First-principles data

At the HSE06 level, V_Al⁰ in Al₂InNiIr₂Ti₃ in Amm2, No. 38 (27-site supercell, all Δμ = 0 relative to the elemental phases) (remark: doubtful: it includes the strain energy of another functional's geometry) shows a ΔE_f of 3.7 eV.
At the r2SCAN+SOC level, LaPt4Ni in P-31m shows a density of electronic states g(E) within roughly 0.4 eV on either side of the Fermi level of 0.713 states/eV per atom.
At the r2SCAN+rVV10 level, Hg₂Zn₂Cd₂S₃Se₃ in Cm, No. 8 (remark: doubtful: it includes the strain energy of another functional's geometry) shows a formation energy referenced to the Cm phases of Cd₂Hg₄S₃Se₃ and Cd₂Zn₄S₃Se₃ of 12.22 meV atom⁻¹.
According to PBEsol, MgZnCdSe2Te in Cmc21 has an average volume per atom of 27 Å³ per atom.
At the LDA level, Pb_Ir in rutile IrO₂ (substituted fraction x = 1/8) (remark: doubtful: it includes the strain energy of another functional's geometry) shows an energy of substitution of 0.9 eV.
At the HSE06 level, Fe₂P₂O₇ in C2/m, No. 12 shows a calculated bandgap of 0.9 eV.
At the WC level, CuNiPd₆ in C2/m, No. 12 shows a density of electronic states g(E) within roughly 0.4 eV on either side of the Fermi level of 1.439 states/eV per atom, a near-E_F spin polarization of -30.98 % and a largest single-site spin moment (m_max) of 0.946 μB.
According to HSE06, an Er dopant on an In site in delafossite copper indium oxide (1 out of 7) has a net μ_spin per cell of 3 μB and a largest single-site spin moment (m_max) of 2.951 μB.
According to EAM (force field), NiPt in C2/m has an average volume per atom of 13 Å³ per atom.
According to SOGGA, NpAsS (100) in P4/nmm, No. 129 (d_slab = 5.7 Å) has a net magnetic moment μ of 1.1 μ_B/atom.
According to r2SCAN+rVV10, Er substituting for Bi (site 2 of 2) in GeBi4Te7 in P-3m1 (1 in 12) has a net μ_spin per cell of 3 μB and a largest single-site spin moment (m_max) of 2.845 μB.
According to r2SCAN+D4, the (110) surface of Sr4ZnIn3 in P4/mmm (13.9 Å film) has a work function of 3.0 eV.
According to r2SCAN+rVV10, AlRbPH (112̄0) in P6₃mc, No. 186 (d_slab = 9.9 Å) has an ionisation energy of 3.6 eV.
According to PET-OMAD-S (machine-learned potential), Sn₂PtLa₂ in C2/m, No. 12 has a K_0 of 73 GPa.
According to LDA, the (11-20) surface of Ni2CuAl2 in R3m (6.7 Å film) (remark: doubtful: it includes the strain energy of another functional's geometry) has a γ_surf of 1.9 J m-2.
At the MACE-MPA-0 (machine-learned potential) level, melilite-type CuBa₂Ge₂O₇ (100) (d_slab = 12.7 Å) shows a γ_surf of 1.3 J m-2.
According to PBEsol, In_V⁰ (3-fold site) in InV₃C₂ in P6₃/mmc, No. 194 (calculated in a cell of 48 atoms) has a density of electronic states g(E) within roughly 0.4 eV on either side of the Fermi level of 0.594 states/eV per atom.
At the HSE12 level, ordered Si₀.₅Ge₀.₅SSe in P2₁, No. 4 shows a calculated bandgap of 3.6 eV.
Experimentally, undoped Mg2SiO4 (forsterite, Pnma) has a band gap of 7.8 eV. At the LMBJ level, Sb_Si in Mg₂SiO₄ in Cmc2₁, No. 36 (substituted fraction x = 1/6) shows a calculated largest gap near E_F of 2.757 eV and a calculated energy gap between occupied and unoccupied states of 1.319 eV.
At the HSE06 level, Sb substituting for Sn in Ba5In2Sn in Fmmm (1 in 4) shows a density of electronic states g(E) within roughly 0.4 eV on either side of the Fermi level of 0.844 states/eV per atom.
At the PBEsol level, Mo_V in VAgSrO₄ in P2₁/m, No. 11 (substituted fraction x = 1/4) shows an energy of substitution of 2.5 eV.
At the PBEsol level, V_Co⁰ in ZnPd₂CoSc₄ in R3̄m, No. 166 (32-site supercell, all Δμ = 0 relative to the elemental phases) shows a ΔE_f of 1.1 eV.
According to BLYP, AlZnMg in P6̄2m, No. 189 (remark: doubtful: it includes the strain energy of another functional's geometry) has a formation energy of -0.1 eV per atom.
At the r2SCAN level, MgZnSSe in Cm shows an average volume per atom of 23 Å³ per atom.
According to LDA, Pdᵢ⁰ in PdK₂F₆ in P3̄m1, No. 164 (27-site supercell, all Δμ = 0 relative to the elemental phases) (remark: doubtful: it includes the strain energy of another functional's geometry) has a ΔE_f of 1.7 eV.
According to r2SCAN+rVV10, Sn_Ni⁰ in SnNi₆Y₁₂ in Im3̄, No. 204 (calculated in a cell of 38 atoms) has a density of electronic states g(E) within roughly 0.4 eV on either side of the Fermi level of 0.743 states/eV per atom.
In experiments on bulk NbC0.5 (alloy, orthorhombic), the band gap is 0 eV (a metal, no gap). At the HSE06 level, β-Nb₂C (101̄0) (d_slab = 20.2 Å) shows a calculated bandgap of 0.0 eV.
At the r2SCAN level, H_O (site 3 of 5) in monoclinic Gd₂O₃ in C2/m, No. 12 (substituted fraction x = 1/18) shows a net μ_spin per cell of 85 μB and a largest single-site spin moment (m_max) of 6.822 μB.
According to r2SCAN+D3(BJ), O_N (next to 4 Hf and 2 Zr) in ordered Hf₀.₂Zr₀.₆Ti₀.₂N in I4mm, No. 107 (substituted fraction x = 1/25) has an energy of substitution of -1.1 eV.
According to r2SCAN+rVV10, InSn₂SbTe₅ in P2₁, No. 4 has an average volume per atom of 33 Å³ per atom.
At the rev-vdW-DF2 level, Ga_Ge (site 3 of 5) in SnGe₅S₃Te₃ in P1, No. 1 (substituted fraction x = 1/10) shows a calculated energy gap between occupied and unoccupied states of 0.000 eV.
In the lab, SiO2 (amorphous) shows a mean surface energy of 0.259 J/m² (296 K, heat of solution). According to r2SCAN, α-cristobalite SiO₂ (001) (d_slab = 7.0 Å) has a γ_surf of 2.2 J m-2.